DFT results

Task: estimate the transition-state theory on r2SCAN+rVV10 result for Mo(CO)6 adsorbed on a full inhibitor layer of octylphosphonic acid (bound by OctPO3H2 + OH* → PC8H18O3* + H2O; 4.1 per nm²) on amorphous SiO2 with 4.1×10¹⁴ OH/cm² (1.45 nm² supercell) (remark: not checked against measurements; one patch of a glass that a learned potential made; the slab has a lower form; with estimated vibrations).
Answer: Arrhenius Ea for molecular desorption at 250 °C 0.40 eV, log10 of the prefactor of molecular desorption in s⁻¹ at 250 °C 16.4, decadic logarithm of the molecular desorption rate constant in s⁻¹ at 150 °C 11.7 and decadic logarithm of the molecular desorption rate constant in s⁻¹ at 250 °C 12.6

Q: What does transition-state theory on rev-vdW-DF2//r2SCAN+rVV10 give for H2O adsorbed on a full inhibitor layer of HCOOH (bound by HCOOH + OH* → CHO2* + H2O; 6.7 per nm²) on amorphous HfO2 with 6.7 OH per nm² (1.19 nm² cell) (remark: r2SCAN+rVV10 missed its lab check on layers' densities and losses; one patch of a glass that a learned potential made)?
A: The Arrhenius Ea for molecular desorption at 250 °C is 0.50 eV, the decadic logarithm of the molecular desorption rate constant in s⁻¹ at 150 °C is 10.6, the decadic logarithm of the molecular desorption rate constant in s⁻¹ at 250 °C is 11.7, the decadic logarithm of the molecular desorption rate constant in s⁻¹ at 350 °C is 12.5 and the decadic logarithm of the molecular desorption rate constant in s⁻¹ at 450 °C is 13.0.

Q: What does transition-state theory on r2SCAN+rVV10 give for MoO2Cl2 adsorbed on a full inhibitor layer of butanal (bound by butanal → C4H7O* + ½ H2; 3.8 per nm²) on bare Ru(0001) slab (1.57 nm² supercell) (remark: not checked against measurements; with estimated vibrations)?
A: The Arrhenius Ea for molecular desorption at 400 °C is 1.39 eV, the decadic logarithm of the molecular desorption rate constant in s⁻¹ at 250 °C is 4.0, the decadic logarithm of the molecular desorption rate constant in s⁻¹ at 400 °C is 7.0 and the decadic logarithm of the molecular desorption rate constant in s⁻¹ at 550 °C is 8.9.

Task: estimate the transition-state theory on r2SCAN+rVV10 result for MoCl5 adsorbed on a full inhibitor layer of phenylphosphonic acid (bound by PhPO3H2 → PC6H6O3* + ½ H2; 4.5 per nm²) on bare TiN(100) slab (1.78 nm² supercell) (remark: not checked against measurements; each molecule is taken to wait as the bound ion; the adsorbed precursor is ionized, so this holds only at about one per cell; with estimated vibrations).
Answer: Arrhenius Ea for molecular desorption at 400 °C 1.80 eV, log10 of the prefactor of molecular desorption in s⁻¹ at 400 °C 16.8, decadic logarithm of the molecular desorption rate constant in s⁻¹ at 250 °C -0.5, decadic logarithm of the molecular desorption rate constant in s⁻¹ at 400 °C 3.4 and decadic logarithm of the molecular desorption rate constant in s⁻¹ at 550 °C 5.8

Q: What does transition-state theory on r2SCAN+rVV10 give for bis(ethylcyclopentadienyl)ruthenium adsorbed on a full inhibitor layer of aniline (bound by aniline → C6H6N* + ½ H2; 2.7 per nm²), less one molecule per cell, on bare W(110) slab (1.48 nm² supercell) (remark: not checked against measurements; with estimated vibrations)?
A: The Arrhenius Ea for molecular desorption at 250 °C is 1.00 eV, the log10 of the prefactor of molecular desorption in s⁻¹ at 250 °C is 18.2, the decadic logarithm of the molecular desorption rate constant in s⁻¹ at 150 °C is 6.3, the decadic logarithm of the molecular desorption rate constant in s⁻¹ at 250 °C is 8.6 and the decadic logarithm of the molecular desorption rate constant in s⁻¹ at 350 °C is 10.1.

Q: What does transition-state theory on rev-vdW-DF2//r2SCAN+rVV10 give for tetrakis(tert-butoxo)hafnium adsorbed on bare NiAl(110) (0.92 nm² cell) (remark: not checked against measurements; crowded by its periodic images)?
A: The Arrhenius Ea for molecular desorption at 250 °C is 1.47 eV, the decadic logarithm of the molecular desorption rate constant in s⁻¹ at 150 °C is 6.7, the decadic logarithm of the molecular desorption rate constant in s⁻¹ at 250 °C is 10.0 and the decadic logarithm of the molecular desorption rate constant in s⁻¹ at 350 °C is 12.3.

Q: What does transition-state theory on optB88-vdW//r2SCAN+rVV10 give for tris(tert-butoxy)(hydroxy)silane adsorbed on bare Cu(111) (1.48 nm² cell) (remark: not checked against measurements)?
A: The Arrhenius Ea for molecular desorption at 250 °C is 1.17 eV, the decadic logarithm of the molecular desorption rate constant in s⁻¹ at 150 °C is 4.4, the decadic logarithm of the molecular desorption rate constant in s⁻¹ at 250 °C is 7.1, the decadic logarithm of the molecular desorption rate constant in s⁻¹ at 350 °C is 8.9 and the decadic logarithm of the molecular desorption rate constant in s⁻¹ at 450 °C is 10.1.

Task: estimate the transition-state theory on optB88-vdW//r2SCAN+rVV10 result for (1,3-cyclohexadiene)(p-cymene)ruthenium adsorbed on bare Mo(110) slab (1.12 nm² supercell) (remark: not checked against measurements; crowded by its periodic images; the adsorbed molecule has a nearly broken bond).
Answer: Arrhenius Ea for molecular desorption at 250 °C 4.94 eV, decadic logarithm of the molecular desorption rate constant in s⁻¹ at 150 °C -38.5, decadic logarithm of the molecular desorption rate constant in s⁻¹ at 250 °C -27.3, decadic logarithm of the molecular desorption rate constant in s⁻¹ at 350 °C -19.7 and decadic logarithm of the molecular desorption rate constant in s⁻¹ at 450 °C -14.2

Q: What does transition-state theory on HSE06-D3(BJ)//r2SCAN+rVV10 give for tetrakis(tert-butoxo)hafnium adsorbed on non-crystalline Al2O3 with an areal fluorine density of 7.2 atoms nm⁻² (2.22 nm² supercell) (remark: not checked against measurements; includes a rearrangement of the surface; one patch of a glass that a learned potential made; the slab has a lower form)?
A: The Arrhenius Ea for molecular desorption at 250 °C is 2.59 eV, the decadic logarithm of the molecular desorption rate constant in s⁻¹ at 150 °C is -7.3, the decadic logarithm of the molecular desorption rate constant in s⁻¹ at 250 °C is -1.3, the decadic logarithm of the molecular desorption rate constant in s⁻¹ at 350 °C is 2.7 and the decadic logarithm of the molecular desorption rate constant in s⁻¹ at 450 °C is 5.5.